| crystal | symmetry | functional | remark | result |
|---|---|---|---|---|
| PdPt5Ga2 | Pbam, #55 | DFT (r2SCAN) | - | principal EFG component Vzz at the Pd site -5.32 ×10²¹ V/m²; EFG asymmetry (Pd) 0.14; absolute value of eQV_zz/h at the palladium nucleus 84.8 MHz; maximum palladium nuclear quadrupole resonance (NQR) frequency 25.4 MHz; principal EFG component Vzz at the Ga site 0.22 ×10²¹ V/m²; EFG asymmetry (Ga) 0.95 |
| La5Pt2N2 | Ima2, #46 | r2SCAN+rVV10 | - | N 2p orbital occupancy per atom 3.9; mean energy of the filled nitrogen 2p states measured from the Fermi level -2.79 eV |
| BaAgSb | P-6m2, #187 | r2SCAN+rVV10 | - | pressure derivative of the band gap -22.8 meV/GPa; calculated volumetric deformation potential of the energy gap 1.00 eV; calculated direct band gap deformation potential ∂Eg,dir/∂ln V -0.72 eV; bulk modulus 43.8 GPa |
| RhPdBi4 | P4/mmm, #123 | r2SCAN+rVV10 | metallic, and in good metals electrons carry most of the heat | ratio of bulk to shear moduli (K/G) 3.60; speed of longitudinal sound waves 3.31 km/s; transverse wave speed cT 1.49 km/s; Debye-averaged speed of sound 1.68 km/s; Debye characteristic temperature 171 K; minimum lattice thermal conductivity 0.41 W m⁻¹ K⁻¹ |
| ordered Mg0.5Zn0.5ZrRh2 | R-3m, #166 | DFT (r2SCAN) | - | Zr 4d orbital occupancy per atom 3.0; mean energy of the filled zirconium 4d states measured from the Fermi level -3.20 eV; Rh 4d orbital occupancy per atom 8.5; mean energy of the filled rhodium 4d states measured from the Fermi level -2.99 eV; Zn 3d orbital occupancy per atom 10; mean energy of the filled zinc 3d states measured from the Fermi level -7.27 eV |
| FrSrAs | P4/nmm, #129 | r2SCAN+rVV10 | - | electron density-of-states effective mass 0.20 m₀; effective conduction band density of states (300 K) 2.3e+18 cm⁻³; energy separation to the next conduction band 0.46 eV; effective mass (holes) 1.0 m₀; effective hole mass for density of states calculations 2.7 m₀; NV (300 K) 1.1e+20 cm⁻³ |
| Co4AlGe | Pmc2_1, #26 | DFT (r2SCAN) | - | saturation magnetization 0.79 T; Fermi-level spin polarization -35 % |
| LaCu4Al2 | I4/mmm | DFT (r2SCAN) | - | Al 3p orbital occupancy per atom 2.6; mean energy of the filled aluminum 3p states measured from the Fermi level -3.49 eV |
| BaLa3Cr3TiO12 | P2/c, #13 | r2SCAN+U | - | average Ba Bader charge 1.55 e; average La Bader charge 2.16 e; average Cr Bader charge 1.87 e; average Ti Bader charge 2.35 e; average O Bader charge -1.33 e |
| Nb3Fe8Ga | P3m1, #156 | DFT (r2SCAN) | - | E_f -0.03 eV atom⁻¹ |
| MnCoPdAl | F-43m | DFT (r2SCAN) | - | calculated electronic band gap 0.00 eV |
| Hf3Ni3PdAs4 | Pm, #6 | DFT (r2SCAN) | - | mean Hf Bader volume 13.5 Å³; mean Ni Bader volume 13.2 Å³; mean Pd Bader volume 17.8 Å³; mean As Bader volume 20.6 Å³ |